r2SCAN+rVV10 run on monoclinic CeNa3Np2Te6 (C2/m) finished: electron density of states mass = 2.1 m_e, effective density of conduction states at 300 K = 7.5e+19 per cm³, distance to the next conduction band of its spin = 0.02 eV, distance to the conduction bottom of the other spin = 0.35 eV, hole mass = 6.3 m_e, hole density of states mass = 3.9 m_e
DFT-r2SCAN run on cubic CuInScZn (F-43m) finished: elastic constant (C11) = 130 GPa, elastic constant (C12) = 79.4 GPa, elastic constant (C44) = 69.1 GPa
DFT-r2SCAN run on cubic AuK (Pm-3m) finished: states at the Fermi level = 0.018 per eV per atom
DFT-r2SCAN run on tetragonal B2Co5Mg2Mo (P4/mbm) finished: magnetisation = 0.020 T, spin polarisation at Fermi level = 10 %
r2SCAN shifted to the HSE06 gap run on trigonal O8P2PaRb (P-3) finished: onset of direct absorption at 1 per μm = 4.97 eV, computed onset above band gap = 0.48 eV, onset of direct absorption at 10 per μm = 5.06 eV, direct absorption at 589 nm = 0.00 per μm, efficiency of an ideal solar cell 0.5 μm thick by direct absorption = 0.0 %
DFT-r2SCAN run on rhombohedral Li15O48Ta16 (R3) finished: electrons per atom (filled shells, Ta 5d) = 2.3, band centre from the Fermi level (filled shells, Ta 5d) = -3.48 eV, electrons per atom (filled shells, O 2p) = 5.0, band centre from the Fermi level (filled shells, O 2p) = -2.03 eV
DFT-HSE06 run on monoclinic CCl18Rb4Zr6 (C2/m) finished: computed band gap = 1.9 eV
r2SCAN+U run on monoclinic FePO4 (P21/c) finished: elastic constant (C11) = 110 GPa, elastic constant (C12) = 53.1 GPa, elastic constant (C13) = 66.5 GPa, elastic constant (C22) = 95.8 GPa, elastic constant (C23) = 29.3 GPa, elastic constant (C33) = 130 GPa
r2SCAN+rVV10 run on monoclinic La6S3Se2Si (C2/m) finished: nearest neighbours (La–S) = 2.92 Å, nearest neighbours (La–Si) = 2.98 Å, nearest neighbours (La–Se) = 3.05 Å
r2SCAN+rVV10 run on orthorhombic CuLuRbTe3 (Cmcm) finished: volume = 31 Å³ per atom
DFT-r2SCAN run on Nb10Sn3Ge3 (Fmm2) finished: states at the Fermi level per eV per atom of its element (Nb 4d) = 0.67, states at the Fermi level per eV per atom of its element (Sn 5s) = 0.013, states at the Fermi level per eV per atom of its element (Sn 5p) = 0.12, states at the Fermi level per eV per atom of its element (Ge 4s) = 0.014, states at the Fermi level per eV per atom of its element (Ge 4p) = 0.091
DFT-r2SCAN run on VRuRh4 (Cmmm) finished: volume = 14 Å³ per atom
DFT-r2SCAN run on tetragonal Fe2TiZr (P4/mmm) finished: states at the Fermi level per eV per atom of its element (Zr 4d) = 0.43, states at the Fermi level per eV per atom of its element (Ti 3d) = 0.50, states at the Fermi level per eV per atom of its element (Fe 3d) = 0.87
DFT-r2SCAN run on rhombohedral Cu3S8Sn3 (R-3m) finished: states at the Fermi level per eV per atom of its element (Cu 3d) = 0.48, states at the Fermi level per eV per atom of its element (Sn 5s) = 0.015, states at the Fermi level per eV per atom of its element (Sn 5p) = 0.012, states at the Fermi level per eV per atom of its element (S 3p) = 0.24
r2SCAN+U+rVV10 run on CsMoCl6 (R3m) finished: nearest neighbours (Mo–Cl) = 2.34 Å, nearest neighbours (Cs–Cl) = 3.55 Å
r2SCAN shifted to the HSE06 gap run on monoclinic ClCsO2Se (P21/m) finished: refractive index at 589 nm (along c) = 1.66, refractive index at 589 nm (along b) = 1.79, refractive index at 589 nm (perpendicular to the bc plane) = 2.24
DFT-r2SCAN run on tetragonal As2IrLaNi (P4/nmm) finished: shear modulus = 52.5 GPa, Young's modulus = 140 GPa, Poisson ratio = 0.33, density = 9.88 g/cm³, hydrostatic bulk modulus = 139 GPa, universal anisotropy index = 0.02
DFT-r2SCAN run on monoclinic Nb4Ta3W2 (C2/m) finished: formation energy = 0.0 eV per atom
r2SCAN+SOC run on Sr3InAlO6 (R-3c) finished: valence spin splitting = 0.00 meV, valence spin splitting coefficient α = 0.00 eV Å, conduction spin splitting = 0.00 meV, conduction spin splitting coefficient α = 0.00 eV Å
DFT-r2SCAN run on HfTaFe2 (P4/mmm) finished: unscreened plasma energy of free electrons = 3.99 eV, lowest plasmon = 20.29 eV, sunlight absorbed by an opaque piece = 44 %, daylight through a 10 nm film = 19 %, mean interband ε2 from 800 to 2500 nm = 28
DFT-r2SCAN run on Pd5Sn2 (Ibam) finished: states at Fermi level with spin-orbit coupling = 0.41 per eV per atom
DFT-r2SCAN run on monoclinic N8Ru3Sr8 (C2/m) finished: states at the Fermi level per eV per atom of its element (Sr 4d) = 0.39, states at the Fermi level per eV per atom of its element (Ru 4d) = 1.06, states at the Fermi level per eV per atom of its element (N 2p) = 0.33
DFT-r2SCAN run on tetragonal Cu3PdPt2 (P4/mmm) finished: shear modulus = 59.4 GPa, Young's modulus = 162 GPa, Poisson ratio = 0.36, density = 14.2 g/cm³, hydrostatic bulk modulus = 198 GPa, universal anisotropy index = 1.8
DFT-r2SCAN run on Ti2PtCuGa2 (P-6m2) (remark: metallic, and in good metals electrons carry most of the heat) finished: bulk over shear modulus = 2.10, longitudinal sound speed = 5.23 km/s, transverse sound speed = 2.82 km/s, mean sound speed = 3.15 km/s, Debye temperature = 381 K, minimum lattice thermal conductivity = 1.0 W/(m K)
r2SCAN+rVV10 shifted to the HSE06 gap run on trigonal S (P3121) finished: refractive index at 589 nm (across c) = 2.19, refractive index at 589 nm (along c) = 2.91; vs expt.: S (α, orthorhombic, Fddd): refractive index 2.0377 (at 589 nm, orthorhombic)
DFT-r2SCAN run on trigonal P2Pd2U (P-3m1) finished: site moments (U) = 2.06 μB, site moments (Pd) = 0.06 μB
DFT-r2SCAN run on trigonal InO6ScTe (P312) finished: mean Bader basin volume (Sc) = 8.9 Å³, mean Bader basin volume (In) = 11.4 Å³, mean Bader basin volume (Te) = 8.4 Å³, mean Bader basin volume (O) = 13.3 Å³
DFT-r2SCAN run on tetragonal Au5LaY4 (P4/mmm) finished: colour CIELAB (L*) = 74, colour CIELAB (a*) = 0.00, colour CIELAB (b*) = 14, colour CIELAB (C*) = 14
r2SCAN+rVV10 run on monoclinic Ba4BiBr2P (P2/m) finished: energy above hull = 47 meV/atom, cohesive energy = 4.00 eV/atom, density = 4.96 g/cm³, formation energy with spin-orbit coupling = -1.751 eV/atom
r2SCAN+rVV10 run on monoclinic Cs4S3Zn (P21/c) finished: field gradient Vzz (Zn) = 15.9 ×10²¹ V/m², field gradient's asymmetry (Zn) = 0.04, quadrupole coupling size (Zn) = 46.9 MHz, highest NQR line (Zn) = 14.1 MHz
r2SCAN+rVV10 run on monoclinic AgCaScTe3 (P21/m) finished: electrons per atom (filled shells, Te 5p) = 4.9, band centre from the valence band top (filled shells, Te 5p) = -2.62 eV
r2SCAN+rVV10 run on monoclinic Se3V2 (C2/m) finished: volume = 20 Å³ per atom